Mg16CuAl12 (Cm) was studied in DFT-r2SCAN, where its free-carrier plasma frequency equals 4.15 eV, its v_F,rms equals 6.42 ×10⁵ m/s, its bulk resistivity × electron mean free path equals 19.9 ×10⁻¹⁶ Ω m², its lowest free-carrier plasma energy equals 4.10 eV, its largest principal plasma frequency equals 4.18 eV and its resistivity–mean free path product along the best axis equals 19.7 ×10⁻¹⁶ Ω m².
MgPd14Bi (P4/mmm) was studied in DFT-r2SCAN, where its palladium 4d occupation number per atom equals 9.3, its occupied Pd 4d band centre relative to E_F equals -2.47 eV, its bismuth 6s occupation number per atom equals 1.6, its occupied Bi 6s band centre relative to E_F equals -11.69 eV, its bismuth 6p occupation number per atom equals 2.9 and its occupied Bi 6p band centre relative to E_F equals -4.73 eV.